First-principles data

Compound  Symmetry  System  Functional  Result
Cu1 Mg1 Mo2 N3  #10  -  r2SCAN  magnetization M 0.00 Bohr magnetons per atom
Bi1 Mo2 O7  #11  -  r²SCAN+rVV10  ρ 6.29 g/cm³; E$_{compound}$ − E$_{competing}$ phases -2 meV per atom; energy of cohesion 5.43 eV per atom; total DOS at the Fermi energy 0.12 per eV per atom
Rb6Cu4Pd5S12  C2/m  -  HSE06  theoretical bandgap energy 1.51 eV
Zn4PF5  P1  -  r²SCAN+rVV10  ρ 4.95 g/cm³; E$_{compound}$ − E$_{competing}$ phases 51 meV per atom; energy of cohesion 3.45 eV per atom
(001) perovskite sodium metaantimonate surface  #62  -  r2SCAN  surface energy γ 1.39 J/m2
Ge1 Ni2 O5 Zn1  #194  -  r²SCAN+U  ρ 6.25 g/cm³; E$_{compound}$ − E$_{competing}$ phases 217 meV per atom
O10 Si4  #1  -  r²SCAN+rVV10  ρ 2.29 g/cm³; energy of cohesion 5.98 eV per atom
N4 Nb3 Ni1  #71  -  r2SCAN  magnetization M 0.00 Bohr magnetons per atom
(11$\bar{2}$0) Hg3 K2 Sn2 surface  #166  -  r²SCAN+rVV10  E$_{vac}$ − E$_F$ 2.82 eV
(21$\bar{3}$0) wurtzite manganous oxide surface  -  -  r2SCAN  surface energy γ 1.03 J/m2
(110) B2 caesium auride surface  -  -  r2SCAN  surface energy γ 0.19 J/m2
Br7 Mo1 Tc1  #13  -  r²SCAN+rVV10  theoretical direct band gap 1.08 eV
BaIn2RuO6  C2/m  -  r2SCAN  atomic volume 16.5 Å³ per atom
Cr1 La1 O6 Ru1 Sr1  #3  -  r2SCAN  ρ 6.62 g/cm³; E$_{compound}$ − E$_{competing}$ phases 16 meV per atom; energy of cohesion 5.86 eV per atom
CdGeBi2  I-42d  -  r2SCAN  formation enthalpy 0.13 eV per atom
Mn1 Mo1 O6 Y2  #14  start: HSE06  G₀W₀@HSE06  E$_g$ (G0W0/HSE06) 2.11 eV; minimum spin-conserving direct band gap (HSE06+G0W0) 2.15 eV; CBM exchange splitting (G0W0, HSE06 starting point) 0.58 eV; exchange splitting of the valence band maximum from G0W0 on top of HSE06 0.66 eV